* V_O near the m-HfO$_2$(001)/a-SiO$_2$ interface, 0.5 Å inside the m-HfO$_2$ layer, measured from interface 2: HSE (remark: one site in one model; this method missed its lab check) trap level E$_t$(0/-1) above E$_V$ of monoclinic HfO$_2$ 5.19 eV